Calculated properties

formula	symmetry	system	method	remark	specific surface energy [J/m^2]
rhombohedral KN3	R-3m	(11-20) face, thickness t = 4.1 Å	HSE06	-	0.1
tetragonal Ag3Zr2	I4/mmm	(110) face, thickness t = 9.5 Å	EAM (force field)	-	1.2
monoclinic WTi4	P2_1/m	(001) face, thickness t = 13.8 Å	r2SCAN+SOC	doubtful: it includes the strain energy of another functional's geometry	2.1
monoclinic Mo3Ta4	C2/m	(100) face, thickness t = 10.1 Å	WC	doubtful: it includes the strain energy of another functional's geometry	3.3
hexagonal AuSrAs	P-6m2	(11-20) face, thickness t = 8.8 Å	MS-B86bl	doubtful: it includes the strain energy of another functional's geometry	0.7
Au2SnSb	R3m	(11-20) surface, 6.2 Å film	vdW-DF-cx	doubtful: it includes the strain energy of another functional's geometry	0.8
monoclinic PdYGe2	P2_1/m	(010) face, thickness t = 8.5 Å	r²SCAN	-	0.9
monoclinic WZnO4	P2_1/c	(001) face, thickness t = 5.1 Å	PBEsol	-	0.8
TiRu5Si4	P4/mmm	(101) surface, 8.6 Å film	HSE06	doubtful: it includes the strain energy of another functional's geometry	2.8
tetragonal In2GeS	I-42d	(110) face, thickness t = 8.5 Å	sX-LDA	doubtful: it includes the strain energy of another functional's geometry	0.6
monoclinic AlGa2InSe6	C2/c	(001) face, thickness t = 9.8 Å	r²SCAN	-	0.3
Pd6BBi2	Fm-3m	(111) surface, 9.6 Å film	PET-OMAD-S (machine-learned potential)	-	0.8